Calculated properties

Crystal & Space group & Case & Theory & Remark & Result \\
\hline
beta-N4Si3 & P63/m & manganese replacing silicon, charge -2, spin 5/2, about Cs symmetry, nucleus: N with 2 Si at 1.64 Å and 1 Mn at 1.99 Å, 1.99 Å from the atom with the most spin & PBEsol on HSE06 geometries & - & isotropic ¹⁴N hyperfine coupling a 1.16 MHz; axial ¹⁴N hyperfine coupling b (A∥ = a + 2b) 0.49 MHz; quadrupole coupling eQVzz/h of ¹⁴N 1.19 MHz; net spin on the atom (in its Voronoi cell) 0.102 electrons \\
wurtzite GaN & - & defect pair of iron replacing gallium and a nitrogen monovacancy, charge +1, spin 5/2, about Cs symmetry, nucleus: N with 1 Fe at 1.94 Å and 3 Ga at 1.95 to 1.96 Å, 1.94 Å from the atom with the most spin & DD-PBE0 on HSE06 geometries & - & isotropic ¹⁴N hyperfine coupling a 4.59 MHz; axial ¹⁴N hyperfine coupling b (A∥ = a + 2b) 0.85 MHz; quadrupole coupling eQVzz/h of ¹⁴N -0.55 MHz; net spin on the atom (in its Voronoi cell) 0.184 electrons \\
wurtzite AlN & P63mc & aluminum monovacancy, charge -1, spin 1, about Cs symmetry, nucleus: N with 3 Al at 1.87 to 1.89 Å, with the most spin, mean of 2 alike & HSE06 hybrid DFT & - & isotropic ¹⁴N hyperfine coupling a 14.6 MHz; axial ¹⁴N hyperfine coupling b (A∥ = a + 2b) 17.9 MHz; quadrupole coupling eQVzz/h of ¹⁴N 5.15 MHz; field-gradient asymmetry η 0.02; net spin on the atom (in its Voronoi cell) 0.780 electrons; net s spin on the atom (in its PAW sphere) 0.021 electrons \\
sinoite (N2OSi2) & - & oxygen on the nitrogen site, charge 0, spin 1/2, about C1 symmetry, nucleus: N with 3 Si at 1.71 to 1.75 Å, 1.75 Å from the atom with the most spin, mean of 2 alike & r2SCAN on HSE06 geometries & this charge is never the stable one; in a test radical the isotropic part was over 25% off the all-electron value & isotropic ¹⁴N hyperfine coupling a 25.5 MHz; axial ¹⁴N hyperfine coupling b (A∥ = a + 2b) 3.02 MHz \\